DFT results

Compound, System, Functional, Remark, Reactive adsorption energy from the gas (negative if exothermic) [eV]
XeF₂ on clean monoclinic HfO₂(-111), "coverage 0.76 per nm², reacted: split into Xe (on Hf) and 2 × F (on Hf), 2 Xe-F bonds opened", r2SCAN+rVV10, not checked against measurements; other products may be lower, -2.88
"ClF₃ on the 2×1 Si(100) surface, each dimer half NH₂- and half H-terminated, with the NH₂ ends all on one side of the row", "coverage 0.85 per nm², reacted: split into Cl (on Si) and 3 × F (on Si), 3 Cl-F bonds opened", rev-vdW-DF2//r2SCAN+rVV10, not checked against measurements; other products may be lower, -10.40
"Ta(NtBu)(NEt2)3 adsorbed on Ru(0001), with a full layer of H in fcc hollows", "coverage 0.63 per nm², reacted: TaC16H40N4 (with H from the surface, unbound)", r2SCAN+rVV10, not checked against measurements; other products may be lower, -1.80
"F2 adsorbed on hydroxylated monoclinic ZrO2(-111), with 4.5 bridging OH per nm²", "coverage 0.75 per nm², reacted: split into 2 × F (on Zr), 1 F-F bond opened", rev-vdW-DF2//r2SCAN+rVV10, not checked against measurements, -4.14
WF₆ on α-cristobalite SiO₂(101) with 4.9 Si-CH₃/nm², "coverage 0.61 per nm², reacted: split into WCH3F5 (with CH3 from the surface, unbound) and F (on Si), 1 W-F bond opened", HSE06-D3//r2SCAN+rVV10, not checked against measurements; other products may be lower, -0.42
SiCl₄ on clean GaN(10-10), "coverage 1.01 per nm², reacted: split into SiCl3 (on Ga and N) and Cl (on Ga), 1 Si-Cl bond opened", rev-vdW-DF2//r2SCAN+rVV10, not checked against measurements; other products may be lower, -2.65
"HNEt2 adsorbed on hydroxylated anatase TiO2(001), with 4.7 terminal OH per nm²", "coverage 0.78 per nm², reacted: C4H12N (with H from the surface, unbound)", RPBE-D3//r2SCAN+rVV10, not checked against measurements; the real surface's reconstruction is left out; other products may be lower, -1.42
"acetic acid adsorbed on Si0.5Ge0.5(100), with OH on each dimer's Si and H on its Ge, on alternate sides of the row", "coverage 0.82 per nm², reacted: 1 of its O on 1 Si, 1 of its C on 1 Ge, inserted into a surface bond, and in the surface 1 Ge-Si bond opened", r2SCAN+rVV10, not checked against measurements; one random arrangement of the alloy; other products may be lower, -1.08
"CH₂/Ge(100)-p(2×2), clean surface with buckled dimers", "coverage 0.78 per nm², reacted: its C on 2 Ge, inserted into a surface bond, and in the surface 1 Ge-Ge bond opened", RPBE-D3//r2SCAN+rVV10, the same calculation in r2SCAN+rVV10 missed its lab check; other products may be lower, -3.97
adsorbed WF₆ on a bare α-Al₂O₃ (0001) surface, "coverage 0.73 per nm², reacted: split into WF4 (on Al and O) and 2 × F (on Al), 2 W-F bonds opened", RPBE-D3//r2SCAN+rVV10, not checked against measurements; other products may be lower, -3.21
ZrCl₄ adsorption complex on clean Ti(0001), "coverage 0.84 per nm², reacted: split into ZrCl2 (on Ti) and 2 × Cl (on Ti), 2 Zr-Cl bonds opened", r2SCAN+rVV10, this method missed its lab check; the slab's magnetism is unchecked; the slab's magnetism is probably much exaggerated; other products may be lower, -5.33
SiH2I2 adsorbed on bare Mo(110), "coverage 0.89 per nm², reacted: split into Si (on Mo), 2 × H (on Mo) and 2 × I (on Mo), 2 Si-H and 2 I-Si bonds opened", r2SCAN+rVV10, this method missed its lab check, -7.30